With DFT-PBEsol, we obtain for a neutral indium vacancy (VIn) in orthorhombic InMnTiS₃ in Cmcm (calculated in a cell of 36 atoms) (remark: not the ground state) a density of states within about 0.4 eV of the Fermi level of 0.545 states/eV per atom, a spin polarisation near the Fermi level of -26.94 %, a net spin moment of the cell of 17.77 μB and a largest spin moment on one atom of 3.100 μB. Calculations on monoclinic TiNi₃ in C2/m with DFT (r2SCAN) (remark: doubtful: the average over energy may be far from the value at the Fermi level itself, and can even change the other way) yield a density of states within about 0.4 eV of the Fermi level of 0.336 states/eV per atom. With TM, we obtain for a neutral Se-on-In antisite in a sheet of InSb2Se (36-atom cell) a density of states within about 0.4 eV of the Fermi level of 0.385 states/eV per atom. With hybrid DFT (HSE06), we obtain for cubic TaMn₄Zn in F-43m a density of states within about 0.4 eV of the Fermi level of 0.477 states/eV per atom and a spin polarisation near the Fermi level of -34.32 %. With vdW-DF-C09, we obtain for SnSi5C3Ge3 in Pmm2 a density of states within about 0.4 eV of the Fermi level of 0.104 states/eV per atom. With rev-vdW-DF2, we obtain for a neutral aluminum vacancy (VAl) (4-fold site) in tetragonal BaZnAl₃ in I4mm (calculated in a cell of 45 atoms) a density of states within about 0.4 eV of the Fermi level of 0.354 states/eV per atom. With optB88-vdW, we obtain for trigonal Hf₂ZrSeTe₅ in P3m1 a density of states within about 0.4 eV of the Fermi level of 0.231 states/eV per atom. With hybrid DFT (HSE06), we obtain for a neutral yttrium-on-germanium antisite defect (YGe) (site 2 of 3) in tetragonal Y₂Cu₃GaGe₄ in P-4m2 (calculated in a cell of 30 atoms) a density of states within about 0.4 eV of the Fermi level of 0.279 states/eV per atom. Calculations on a neutral carbon vacancy (VC) (site 1 of 2) in rhombohedral ordered Ta₀.₅Nb₀.₅C in R3m (calculated in a cell of 28 atoms) with DFT (r2SCAN) yield a density of states within about 0.4 eV of the Fermi level of 0.243 states/eV per atom. With WC, we obtain for L12 FePt3 in Pm-3m (remark: not the ground state) a density of states within about 0.4 eV of the Fermi level of 1.089 states/eV per atom, a spin polarisation near the Fermi level of -40.13 % and a largest spin moment on one atom of 3.214 μB. When it is measured, the ordered moment is 3.3 μB (Cu3Au type, for Fe, atomically ordered, neutron diffraction). With hybrid DFT (HSE06), we obtain for Ti substituting for V (site 1 of 2) in V3Mo5N8 in P-6m2 (11.1% Ti) a density of states within about 0.4 eV of the Fermi level of 0.324 states/eV per atom. Calculations on an yttrium dopant on an iridium site (YIr) in D019 MoIr₃ (1/18 substitution) with DFT (r2SCAN) yield a density of states within about 0.4 eV of the Fermi level of 0.692 states/eV per atom. With r2SCAN+rVV10, we obtain for a neutral tellurium vacancy (VTe) (site 4 of 4) in trigonal PtSeTe in P3m1 (calculated in a cell of 36 atoms) a density of states within about 0.4 eV of the Fermi level of 0.340 states/eV per atom. Calculations on CaY2TiP4 in P2/m with DFT (LDA) yield a density of states within about 0.4 eV of the Fermi level of 0.237 states/eV per atom. Calculations on A15 Cr₃Rh with AM05 yield a density of states within about 0.4 eV of the Fermi level of 1.447 states/eV per atom. With MS0, we obtain for a niobium dopant on a tungsten site (NbW) in cubic W₃Ru in Pm-3n (1/24 substitution) a density of states within about 0.4 eV of the Fermi level of 0.920 states/eV per atom. With BEEF-vdW, we obtain for orthorhombic NbCu₂ in Immm a density of states within about 0.4 eV of the Fermi level of 0.590 states/eV per atom. With DFT-PBEsol, we obtain for TaMoCo4 in C2/m (remark: doubtful: it relaxed to a cell whose proportions differ from the given one's by over 8%) a density of states within about 0.4 eV of the Fermi level of 1.459 states/eV per atom, a spin polarisation near the Fermi level of -10.01 % and a largest spin moment on one atom of 0.532 μB. Calculations on a neutral aluminum vacancy (VAl) (site 3 of 3) in tetragonal IrRh₄Al₅ in P4/mmm (calculated in a cell of 40 atoms) with BEEF-vdW yield a density of states within about 0.4 eV of the Fermi level of 0.210 states/eV per atom. With DFT (LDA), we obtain for Au substituting for Ag (site 2 of 2) in MgAg6Bi in P-6m2 (1 in 18) a density of states within about 0.4 eV of the Fermi level of 0.333 states/eV per atom. Calculations on a nickel dopant on a cobalt site (NiCo) (12-fold site) in tetragonal YCo₉Si₂ in I4₁/amd (1/18 substitution) with DFT (r2SCAN) yield a density of states within about 0.4 eV of the Fermi level of 0.919 states/eV per atom, a spin polarisation near the Fermi level of -52.83 %, a net spin moment of the cell of 21.39 μB and a largest spin moment on one atom of 1.392 μB. Calculations on a silicon dopant on an indium site (SiIn) in α′-Ag₃In (1/8 substitution) with hybrid DFT (HSE06) (remark: doubtful) yield a density of states within about 0.4 eV of the Fermi level of 0.288 states/eV per atom. With DFT (r2SCAN), we obtain for a boron dopant on a carbon site (BC) (next to 3 Mo and 1 W) in trigonal W₂MoSiC₄ in P3m1 (1/16 substitution) a density of states within about 0.4 eV of the Fermi level of 0.454 states/eV per atom. With MN15-L, we obtain for a zinc dopant on a cobalt site (ZnCo) in β-CoAl (1/16 substitution) a density of states within about 0.4 eV of the Fermi level of 0.466 states/eV per atom. Calculations on a palladium dopant on an aluminum site (PdAl) (site 2 of 2) in D022 TiAl₃ in I4/mmm (1/27 substitution) with DFT (r2SCAN) yield a density of states within about 0.4 eV of the Fermi level of 0.505 states/eV per atom. Calculations on orthorhombic Ni₂CuAgSn₂ in Amm2 with DFT-PBEsol yield a density of states within about 0.4 eV of the Fermi level of 0.510 states/eV per atom. Calculations on the neutral ruthenium self-interstitial (Ruᵢ) in tetragonal Zr₂RuGe₂ in P4/mbm (calculated in a cell of 30 atoms) with v2-sregTM yield a density of states within about 0.4 eV of the Fermi level of 0.461 states/eV per atom. Calculations on Te substituting for Se in Hf4AlC2Se in P-6m2 (1 in 4) with r2SCAN+SOC yield a density of states within about 0.4 eV of the Fermi level of 0.230 states/eV per atom. With DFT (r2SCAN), we obtain for Mn2Fe9Co5 in P4/mmm a density of states within about 0.4 eV of the Fermi level of 0.539 states/eV per atom, a spin polarisation near the Fermi level of -8.73 % and a largest spin moment on one atom of 2.761 μB. With r2SCAN+D3(BJ), we obtain for trigonal RuI₃ in P-31m a density of states within about 0.4 eV of the Fermi level of 0.856 states/eV per atom, a spin polarisation near the Fermi level of -51.82 % and a largest spin moment on one atom of 0.638 μB. Calculations on a neutral yttrium vacancy (VY) (next to 12 Mg and 4 Y) in trigonal CaMg₈Y₃ in P3m1 (calculated in a cell of 36 atoms) with DFT-PBEsol yield a density of states within about 0.4 eV of the Fermi level of 0.947 states/eV per atom. Calculations on an arsenic dopant on a silicon site (AsSi) (13-fold site) in hexagonal Zr₅Si₄ in P6₃/mcm (1/16 substitution) with GAM yield a density of states within about 0.4 eV of the Fermi level of 0.479 states/eV per atom.